Sc3CuZn3Si2 (P-62m), (10-10) surface, 5.5 Å film / HSE06 hybrid DFT (remark: doubtful: it includes the strain energy of another functional's geometry) / surface energy 1.8 J/m2
ordered YAs₀.₂Sb₀.₈ (I4/mmm, No. 139), (100)-oriented surface, 6.4 Å thin film / SevenNet-0 (machine-learned potential) / surface energy 1.0 J/m2
W₅Mo (P4/mmm, No. 123), (101)-oriented surface, 12.0 Å thin film / r²SCAN+SOC / surface energy 4.0 J/m2
Sr2TaN3 (C2/c), (001) surface, 18.7 Å film / DFT (PBEsol) / surface energy 0.9 J/m2